Computed values

monoclinic HfO2 (P21/c), Ca on Hf's site next to S on O's site, charge -1, spin 1/2, on the O site with 3 Hf at a mean 2.08 Å, about C1 symmetry, nucleus: O with 3 Hf at 2.09 to 2.20 Å and 1 Ca at 2.35 Å, 2.94 Å from the atom with the most spin / r2SCAN on HSE06 geometries (remark: this charge is never the stable one) / ¹⁷O quadrupole coupling constant 0.67 MHz / atomic spin population (Voronoi partitioning) 0.040 electrons